Calculated properties

| Crystal | Theory | Remark | Result |
|---|---|---|---|
| Co_Hf point defect in suspended monolayer 1T-HfSe2 | HSE06 | depends on the cell's size; a hybrid suits the metal reservoir poorly; a lower bound, as the guest's own compounds aren't counted; not checked against measurements | formation energy when neutral (Hf-rich, with Co from hcp Co) 4.80 eV; formation energy when neutral (Se-rich, with Co from hcp Co) 0.15 eV |
| complex of Sn_Mo and a nearby H adatom in unsupported monolayer 2H-MoS2 | r2SCAN+rVV10 | a lower bound, as the guest's own compounds aren't counted; not checked against measurements | formation energy when neutral (Mo-rich, with Sn from α-Sn and H from H2 gas) 5.26 eV; formation energy when neutral (S-rich, with Sn from α-Sn and H from H2 gas) 2.49 eV |
| Sn adatom defect on a suspended 1T-PtSe2 monolayer | r2SCAN+rVV10 | depends on the cell's size; not checked against measurements | formation energy when neutral (from α-Sn) 1.30 eV |
| interstitial B inside the layer in free-standing monolayer InSe | HSE06 | the same atoms are lower as another defect; not checked against measurements | formation energy when neutral (from α-B) 3.86 eV |
| Mo substituting for N in free-standing single-layer h-BN | HSE06 | depends on the cell's size; not checked against measurements | formation energy when neutral (from bcc Mo and N2 gas) 9.94 eV |
| Os on Pt's site in free-standing monolayer 1T-PtS2 | HSE06 | a hybrid suits the metal reservoir poorly; a lower bound, as the guest's own compounds aren't counted; not checked against measurements | formation energy when neutral (Pt-rich, with Os from hcp Os) 1.45 eV; formation energy when neutral (S-rich, with Os from hcp Os) 0.02 eV |
| substitutional P at the Se site in a freestanding 2H-WSe2 monolayer under a tensile biaxial strain of 4% | r2SCAN+rVV10 | a lower bound, as the guest's own compounds aren't counted; not checked against measurements | formation energy when neutral (W-rich, with P from black P) 0.62 eV; formation energy when neutral (Se-rich, with P from black P) 1.36 eV |
| Nb on Mo's site beside O on Te's site in free-standing monolayer 2H-MoTe2 | rev-vdW-DF2 | a lower bound, as the guest's own compounds aren't counted; not checked against measurements | formation energy when neutral (Mo-rich, with Nb from bcc Nb and O from O2 gas) -2.95 eV; formation energy when neutral (Te-rich, with Nb from bcc Nb and O from O2 gas) -3.22 eV |
| Y on W's site beside an adatom of H in free-standing monolayer 2H-WS2 | HSE06 | the same atoms are lower as another defect; a lower bound, as the guest's own compounds aren't counted; not checked against measurements | formation energy when neutral (W-rich, with Y from hcp Y and H from H2 gas) 1.37 eV; formation energy when neutral (S-rich, with Y from hcp Y and H from H2 gas) -1.38 eV |
| Hf_Se in free-standing monolayer 2H-MoSe2 | r2SCAN+rVV10 | a lower bound, as the guest's own compounds aren't counted; not checked against measurements | formation energy when neutral (Mo-rich, with Hf from hcp Hf) 1.63 eV; formation energy when neutral (Se-rich, with Hf from hcp Hf) 2.65 eV |
| Sb substituting for Se in freestanding pentagonal-structured monolayer PdSe2 | HSE06 | a hybrid suits the metal reservoir poorly; a lower bound, as the guest's own compounds aren't counted; not checked against measurements | formation energy when neutral (Se-rich, with Sb from solid Sb) 0.91 eV; formation energy when neutral (Pd-rich, with Sb from solid Sb) 0.26 eV |